DFT results

a (010)-oriented barium trisulfide surface (Aea2) (8.6 Å film) was studied in PBEsol, where its ionization energy equals 4.78 eV.